DFT results

Formula	Space group	Case	Method	Result
Fe2Bi3SbF16	#8	-	PET-OMat-S (machine-learned potential)	S-wave velocity of the polycrystalline material 1.967 km/s; Θ_D (elastic) 263.0 K
SnTeS4	#12	2D form, 3 ML	HSE06+D3	theoretical band gap 1.29 eV
MgTe (magnesium telluride)	#160	In_Mg (site 1 of 3), substituted fraction x = 1/21	r²SCAN+D4	net spin magnetisation per cell 1 Bohr magnetons; highest spin magnetic moment among all atomic sites 0.251 Bohr magnetons
Ba11SrZn12Ga4	P1	-	r²SCAN+SOC	DOS near E_F (about ±0.4 eV) 0.778 states/eV per atom
Cr2GaC (chromium gallium carbide)	#166	(11-20)-oriented surface, 7.1 Å thick layer	r2SCAN	DOS near E_F (about ±0.2 eV) 0.583 states/eV per atom; spin polarisation near the Fermi level 18.40 %; highest spin magnetic moment among all atomic sites 2.954 Bohr magnetons
Ca5Mg (110)	#123	5.6 Å thick layer	r2SCAN	surface energy 0.52 J m⁻²
SrYO (001)	#12	7.8 Å thick layer	MACE-MPA-0 (machine-learned potential)	surface energy 0.42 J m⁻²
V2RhPt3 (110)	#25	8.7 Å thick layer	SG4	DOS near E_F (about ±0.2 eV) 1.102 states/eV per atom